{"formula": "PdCuGa", "sg": "I4mm", "xc": "PBEsol", "electronic density of states near the Fermi level (within about 0.2 eV) [states/eV per atom]": 0.344, "average Fermi velocity [10⁵ m/s]": 9.093, "elastic stiffness constant C11 [GPa]": 156.2, "elastic stiffness constant C12 [GPa]": 163.9, "elastic stiffness constant C13 [GPa]": 151.8, "elastic stiffness constant C33 [GPa]": 204.4}
{"formula": "As1 Pd1 Zr1", "sg": "P6_3/mmc", "case": "neutral Zr vacancy defect (v_Zr) (site 2 of 2), relative to the pure elements, supercell of 36 atoms", "xc": "HSE06", "remark": "doubtful: it includes the strain energy of another functional's geometry", "formation energy E_f [eV]": 2.88}
{"formula": "L12 Fe3Pt", "sg": "Pm-3m", "case": "Ag substituting for Fe, 1 in 24", "xc": "PBEsol", "remark": "doubtful", "net μ_spin per cell [μ_B]": 62.38}
{"formula": "(11-20)-oriented Ca4 Cl1 I1 N2 surface", "sg": "R-3m", "case": "9.2 Å slab", "xc": "LDA", "remark": "doubtful: it includes the strain energy of another functional's geometry", "surface energy [J/m^2]": 1.04}
{"formula": "Nb5CrCN5", "sg": "Pm", "case": "Ti substituting for Nb (site 2 of 5), 1 in 10", "xc": "PBEsol+DMFT", "remark": "not the ground state", "largest paramagnetic-state d-shell local moment at long times [μ_B]": 2.987, "max. instantaneous d moment [μ_B]": 3.251}
{"formula": "Ni9 Sb1 Si2", "sg": "P4/mmm", "xc": "rVV10", "formation energy per atom [eV/atom]": -0.27}
{"formula": "D022 VAl3", "xc": "LDA", "electronic density of states near the Fermi level (within about 0.4 eV) [states/eV per atom]": 0.305}
{"formula": "Li2SnO3", "sg": "Cmc21", "case": "(100) surface, 10.1 Å film", "xc": "optB88-vdW", "VBM depth below vacuum [eV]": 6.44}
{"formula": "(100)-oriented double perovskite Sr2IrCuO6 surface", "case": "8.0 Å slab", "xc": "r2SCAN", "remark": "not the ground state", "magnetic moment per atom [Bohr magnetons per atom]": 0.34}
{"formula": "(10-10)-oriented Hf1 N2 Ta1 surface", "sg": "P-3m1", "case": "5.2 Å slab", "xc": "r2SCAN", "surface energy [J/m^2]": 1.67}
{"formula": "AgBC4N4", "sg": "P-43m", "case": "P substituting for N, 1 in 16", "xc": "SCAN+rVV10", "remark": "doubtful: it includes the strain energy of another functional's geometry", "substitution energy E_sub [eV]": 1.60}
{"formula": "Ge7 Si3", "sg": "Cm", "case": "Al substituting for Si (Al_Si) (site 1 of 3), site fraction 1/9", "xc": "GFN1-xTB (tight binding)", "calculated maximum bandgap in the neighbourhood of the Fermi energy [eV]": 0.216, "calculated energy gap between occupied and unoccupied states [eV]": 0.000}